First-principles data

MEAM (force field) predicts that intermetallic Ni₃Al₄ [R-3m] (+6.75% shear strain between [0001] and [1-100]) has a strain-induced change in total energy of 11.80 meV/atom and a shear component of the stress tensor of 3.912 GPa.
rev-vdW-DF2 predicts that W3MoTe8 [P-6m2] (remark: doubtful) has a hole effective mass mh* harmonically averaged over directions of 0.511 m₀.
PBEsol gives ordered Mg₀.₅Cd₀.₅Te [P-4m2] a lowest optical phonon frequency at Γ (imaginary shown as negative) of 41.26 cm^-1 and an average ε∞ of 6.964.
Experimentally, Ru (A3, P63/mmc) has a Debye temperature of 580 K. Experimentally, Ru (P63/mmc) has a longitudinal speed of sound of 6530 m/s, or 6.53 km/s. Experimentally, Ru (hcp, P63/mmc) has a Poisson's ratio of 0.25 and a transverse speed of sound of 3740 m/s. r2SCAN+rVV10 predicts that face-centered cubic Ru has an elastic stiffness constant C44 of 273.1 GPa, a ν_VRH of 0.251, a vL (polycrystal) of 7.047 km/s, a transverse sound velocity vt of the polycrystalline aggregate of 4.064 km/s and a Debye characteristic temperature from elastic data of 563.9 K.